First-principles data

r2SCAN+D3(BJ) predicts that InGaAs2 [P3m1, trigonal] has a GH of 34.99 GPa, a Young's modulus (Voigt–Reuss–Hill average) of 88.79 GPa, a stiffness matrix element C11 of 113.3 GPa, a stiffness matrix element C12 of 43.84 GPa, a stiffness matrix element C13 of 31.42 GPa and a stiffness matrix element C33 of 136.4 GPa.
PBEsol predicts that Ge3C [P-4m2, tetragonal] has a GH of 63.22 GPa, a Young's modulus (Voigt–Reuss–Hill average) of 157.1 GPa, a stiffness matrix element C11 of 169.8 GPa, a stiffness matrix element C12 of 64.59 GPa, a stiffness matrix element C13 of 65.67 GPa and a stiffness matrix element C33 of 182.8 GPa.
PET-OMat-S (machine-learned potential) gives RuCo2NiSi8 [Cmmm, orthorhombic] a GH of 43.81 GPa, a Young's modulus (Voigt–Reuss–Hill average) of 120.4 GPa, a VRH Poisson's ratio of 0.374, a longitudinal sound speed in the polycrystalline material of 6.539 km/s, a polycrystalline shear wave velocity of 2.929 km/s and a Debye temperature derived from elastic moduli of 412.0 K.
PET-OMat-S (machine-learned potential) gives zinc-blende magnesium selenide a GH of 15.49 GPa, a Young's modulus (Voigt–Reuss–Hill average) of 41.72 GPa, a stiffness matrix element C11 of 57.48 GPa, a stiffness matrix element C12 of 39.22 GPa, a stiffness matrix element C44 of 22.08 GPa and a VRH Poisson's ratio of 0.346.
EAM (force field) gives PtAgCu2 [Pmm2, orthorhombic] a GH of 34.24 GPa, a Young's modulus (Voigt–Reuss–Hill average) of 93.87 GPa, a VRH Poisson's ratio of 0.371, a longitudinal sound speed in the polycrystalline material of 3.562 km/s, a polycrystalline shear wave velocity of 1.615 km/s and a Debye temperature derived from elastic moduli of 227.1 K.
PET-OMat-S (machine-learned potential) predicts that ScTaGe2Te2 [P4mm, tetragonal] has a GH of 53.27 GPa, a Young's modulus (Voigt–Reuss–Hill average) of 131.8 GPa, a stiffness matrix element C11 of 138.3 GPa, a stiffness matrix element C12 of 59.18 GPa, a stiffness matrix element C13 of 60.42 GPa and a stiffness matrix element C33 of 118.2 GPa.
PET-OMat-S (machine-learned potential) gives PdWS4 [Imma, orthorhombic] a GH of 15.72 GPa, a Young's modulus (Voigt–Reuss–Hill average) of 41.70 GPa, a VRH Poisson's ratio of 0.327, a longitudinal sound speed in the polycrystalline material of 3.282 km/s, a polycrystalline shear wave velocity of 1.665 km/s and a Debye temperature derived from elastic moduli of 203.2 K.
PET-MAD-S 1.6 (machine-learned potential) gives InHgS [P4/mmm, tetragonal] a GH of 9.82 GPa, a Young's modulus (Voigt–Reuss–Hill average) of 26.79 GPa and a maximum zone-centre phonon frequency ω_max of the modelled cell of 211.2 cm⁻¹.
PET-OMat-S+D3(BJ) (machine-learned potential) gives Mo3WS8 [Imm2, orthorhombic] a GH of 37.01 GPa, a Young's modulus (Voigt–Reuss–Hill average) of 92.15 GPa and a VRH Poisson's ratio of 0.245.
PET-OMat-S (machine-learned potential) predicts that Hg2SeTe [R3m, rhombohedral] has a GH of 14.08 GPa, a Young's modulus (Voigt–Reuss–Hill average) of 37.42 GPa, a stiffness matrix element C11 of 59.69 GPa, a stiffness matrix element C12 of 26.85 GPa, a stiffness matrix element C13 of 22.53 GPa and a stiffness matrix element C33 of 64.25 GPa.
PET-OMat-S (machine-learned potential) gives Pb2SSe [C2/m, monoclinic] a GH of 24.50 GPa, a Young's modulus (Voigt–Reuss–Hill average) of 63.01 GPa, a VRH Poisson's ratio of 0.286, a longitudinal sound speed in the polycrystalline material of 3.269 km/s, a polycrystalline shear wave velocity of 1.790 km/s and a Debye temperature derived from elastic moduli of 194.5 K.
PET-MAD-S 1.6 (machine-learned potential) gives CsCl-type potassium bromide a GH of 6.70 GPa, a Young's modulus (Voigt–Reuss–Hill average) of 17.64 GPa, a stiffness matrix element C11 of 42.09 GPa, a stiffness matrix element C12 of 2.97 GPa, a stiffness matrix element C44 of 2.62 GPa and a VRH Poisson's ratio of 0.316. In the lab, KBr (Fm-3m) shows a Young's modulus of 27 GPa and a Poisson's ratio of 0.276 (298 K, adiabatic, Hill average of single-crystal elastic constants, ultrasonic). In the lab, KBr (rock salt, Fm-3m) shows a shear modulus of 7.86 GPa (300 K, Hill average of single-crystal constants, ultrasonic pulse).